r2SCAN on HSE06 geometries gives a Tc atom occupying an Al lattice site (Tc_Al) in α-Al2O3 (charge -1, spin 1/2, about C3 symmetry, nucleus: Tc with 6 O at 2.07 to 2.10 Å, part of the defect and with the most spin) (remark: transition-metal guests' couplings missed their lab check; the orbital term is left out, and may be large) an A_iso(⁹⁹Tc) of -385 MHz and a technetium-99 anisotropic hyperfine coupling b (A∥ = a + 2b) of 90.9 MHz.
r2SCAN on HSE06 geometries predicts that Tc at the Ga position in β-gallium(III) oxide (charge +1, spin 3/2, on the Ga site with 6 O at a mean 2.00 Å, about Cs symmetry, nucleus: Tc with 6 O at 1.97 to 2.05 Å, part of the defect and with the most spin) (remark: transition-metal guests' couplings missed their lab check; the orbital term is left out, and may be large) has an A_iso(⁹⁹Tc) of -334 MHz and a technetium-99 anisotropic hyperfine coupling b (A∥ = a + 2b) of 3.63 MHz.